- 4H-SiC (P63mc), interstitial C next to interstitial H, in its lowest form at each charge: HSE06 (remark: not checked against measurements) relaxation volume at charge -1, Fermi level at the top of the valence band 13.4 Å³, trace of the relaxation volume tensor for q = -1, EF at the CBM 13.1 Å³, linear strain dependence of the formation energy under in-plane biaxial tension on (001), defect charge -1, Fermi level pinned at the valence band edge -435 meV/%, minimum ∂E_form/∂ε over orientations, uniaxial tension along [100] with lateral relaxation, charge state -1, Fermi level at Ev -208 meV/%, strain coefficient of the formation energy (tension positive) for uniaxial loading along [100] with free lateral relaxation, most positive over orientations, charge -1, Fermi level at EV -128 meV/%
- wurtzite GaN (P63mc), Mg on Ga's site next to a vacancy of N, in its lowest form at each charge: DD-r²SCAN (remark: not checked against measurements) relaxation volume at charge +2, Fermi level at the top of the valence band 11.9 Å³, trace of the relaxation volume tensor for q = +2, EF at the CBM 24.0 Å³, linear strain dependence of the formation energy under in-plane biaxial tension on (001), defect charge +2, Fermi level pinned at the valence band edge -311 meV/%, minimum ∂E_form/∂ε over orientations, uniaxial tension along [100] with lateral relaxation, charge state +2, Fermi level at Ev -120 meV/%, strain coefficient of the formation energy (tension positive) for uniaxial loading along [100] with free lateral relaxation, most positive over orientations, charge +2, Fermi level at EV -97 meV/%
- aluminum nitride (AlN), substitutional Co on the Al site, lowest-energy configuration for each charge state: HSE06 (remark: not checked against measurements) relaxation volume at charge -1, Fermi level at the top of the valence band 4.2 Å³, trace of the relaxation volume tensor for q = -1, EF at the CBM -2.7 Å³, linear strain dependence of the formation energy under in-plane biaxial tension on (001), defect charge -1, Fermi level pinned at the valence band edge -188 meV/%, rate of change of formation energy with axial tensile strain, stress applied along [100] only, charge -1, electron chemical potential at the valence band maximum -67 meV/%
- HfO2 (Pca21), C on O's site, in its lowest form at each charge: r2SCAN (remark: not checked against measurements) relaxation volume at charge -1, Fermi level at the top of the valence band 5.1 Å³, trace of the relaxation volume tensor for q = -1, EF at the CBM 3.3 Å³
- W5Si3 (I4/mcm), off-center N on W's site, the 16k W site: r2SCAN (remark: another form has nearly the same energy) ΔV_rel, 192-site supercell 0.1 Å³, d_min(defect–Si) 1.84 Å, off-centre displacement of the N defect atom from its site 1.39 Å, Bader charge on the N point-defect atom -1.67 e
- germanium (Ge) (Fd-3m, cubic), Te_Ge at the (111) intrinsic stacking fault, net charge 0 e: r²SCAN (VASP) (remark: the charge may not stay on the guest) ΔV_rel at a site remote from the fault plane 23.0 Å³
- L12 scandium trialuminide (Pm-3m, cubic), substitutional Fe on the Al site: RPBE (remark: not checked against measurements) relaxation volume -3.9 Å³, local moment of the impurity atom 2.1 Bohr magnetons, change in total magnetic moment due to the defect 1.9 Bohr magnetons, biaxial strain coefficient of the defect formation energy ((001) plane, tensile positive), lowest value over all orientations 28 meV/%, upper bound over defect orientations of the formation energy change per unit tensile biaxial strain in the (001) plane 41 meV/%, strain derivative of the defect formation energy for uniaxial stress along [100] (tensile strain positive), minimum over defect orientations 6 meV/%
- rutile GeO2 (P42/mnm), Si on Ge's site next to a vacancy of Ge, in its lowest form at each charge: r2SCAN (remark: not checked against measurements) relaxation volume at charge -3, Fermi level at the top of the valence band 3.6 Å³, trace of the relaxation volume tensor for q = -3, EF at the CBM -21.1 Å³
- β-gallium oxide (C2/m, monoclinic), substitutional C on the O site, lowest-energy configuration for each charge state: DD-r²SCAN (remark: not checked against measurements) relaxation volume at charge +4, Fermi level at the top of the valence band 9.7 Å³, trace of the relaxation volume tensor for q = +4, EF at the CBM 38.4 Å³, linear strain dependence of the formation energy under in-plane biaxial tension on (001), defect charge +4, Fermi level pinned at the valence band edge -116 meV/%, rate of change of formation energy with axial tensile strain, stress applied along [100] only, charge +4, electron chemical potential at the valence band maximum -53 meV/%
- bcc iron (Im-3m, cubic), substitutional Si atom: RPBE (remark: this method missed its lab check) relaxation volume 1.6 Å³, dE_f/dε for biaxial strain in the (110) plane, tension positive -19 meV/%, strain derivative of the defect formation energy under uniaxial tension along [100] -5 meV/%
- aluminum arsenide (AlAs), defect pair of substitutional C on the As site and a H interstitial, lowest-energy configuration for each charge state: DD-r²SCAN (remark: not checked against measurements) V_rel (q = 0) -13.5 Å³, formation energy sensitivity to equibiaxial tensile strain in the (001) plane for the defect with charge 0, ∂E_form/∂ε 69 meV/%, rate of change of the formation energy with uniaxial-stress tensile strain along [110], q = 0, lowest value over orientations 9 meV/%, rate of change of the formation energy with uniaxial-stress tensile strain along [110], q = 0, highest value over orientations 59 meV/%
- magnesium oxide (MgO), B interstitial, in the most stable geometry along its diffusion pathway: PBEsol (remark: not checked against measurements) relaxation volume at charge +3, Fermi level at the top of the valence band 18.0 Å³, trace of the relaxation volume tensor for q = +3, EF at the CBM 47.3 Å³
- gallium arsenide (GaAs), defect pair of substitutional N on the As site and a vacancy on the As sublattice, lowest-energy configuration for each charge state: HSE06 (remark: an unsure charge correction) relaxation volume at charge +3, Fermi level at the top of the valence band -4.4 Å³, trace of the relaxation volume tensor for q = +3, EF at the CBM 52.3 Å³
- InGaZnO4 (P2/m), Si on Ga's site next to a vacancy of O, with its cations ordered, in its lowest form at each charge: r2SCAN (remark: the pair may not be bound; not checked against measurements) relaxation volume at charge +3, Fermi level at the top of the valence band 8.7 Å³, trace of the relaxation volume tensor for q = +3, EF at the CBM 18.2 Å³, linear strain dependence of the formation energy under in-plane biaxial tension on (001), defect charge +3, Fermi level pinned at the valence band edge 208 meV/%, rate of change of formation energy with axial tensile strain, stress applied along [100] only, charge +3, electron chemical potential at the valence band maximum 10 meV/%
- Rh2Si (Pnma), Si vacancy: r2SCAN ΔV_rel, 96-site supercell -6.0 Å³
- zinc oxide (ZnO), defect pair of substitutional F on the O site and a vacancy on the Zn sublattice, lowest-energy configuration for each charge state: HSE06 (remark: not checked against measurements) relaxation volume at charge -1, Fermi level at the top of the valence band 3.6 Å³, trace of the relaxation volume tensor for q = -1, EF at the CBM 1.0 Å³, linear strain dependence of the formation energy under in-plane biaxial tension on (001), defect charge -1, Fermi level pinned at the valence band edge -43 meV/%, minimum ∂E_form/∂ε over orientations, uniaxial tension along [100] with lateral relaxation, charge state -1, Fermi level at Ev -14 meV/%, strain coefficient of the formation energy (tension positive) for uniaxial loading along [100] with free lateral relaxation, most positive over orientations, charge -1, Fermi level at EV -7 meV/%